- Y<sub>4</sub>C in P-3m1: r2SCAN bare plasma frequency ω<sub>pl</sub> 1.95 eV, r.m.s. Fermi speed 2.54 ×10⁵ m/s, electrical resistivity times electron MFP 33.7 ×10⁻¹⁶ Ω m², ω<sub>p</sub>,min 0.54 eV, maximum Drude plasma frequency 2.36 eV, ρλ along the most favorable axis 23.2 ×10⁻¹⁶ Ω m²
- MnIrTe<sub>4</sub> in P2/m: r2SCAN+rVV10 magnitude of the spin contribution to the manganese magnetic moment in the presence of SOC 3.69 Bohr magnetons